According to r2SCAN ΔSCF on r2SCAN+rVV10 geometries, a surface Mo atom (bonded to 10 Mo, and to 2 C and Co of the adsorbate; 0.2 Å above the adsorbate-free surface's top heavy atom) beside intact adsorbed dicobalt hexacarbonyl tert-butylacetylene on bare Mo(110) surface (θ = 0.65 nm⁻²) (remark: its lab check passed, but had no case like this; partly dissociated, with a bond stretched by over 18%) has a core-level Mo 3d5/2 binding energy (from the Fermi level, calibrated to one measured line) of 227.98 eV, a core-level Mo 3d5/2 binding-energy shift (relative to the substrate's own line) of 0.08 eV, an initial-state part of the Mo 3d5/2 shift (relative to the substrate's own line) of 0.22 eV and a final-state (screening) part of the Mo 3d5/2 shift (relative to the substrate's own line) of -0.14 eV.